Calculated properties

Calculations on diffusion of the interstitial N along the Σ7 (321)[-111] symmetric tilt grain boundary in CsCl-type NiAl with GGA-PBEsol (remark: not checked against measurements) yield a ΔE_seg (reference: same defect in bulk NiAl, negative = segregation favored) of -1.09 eV.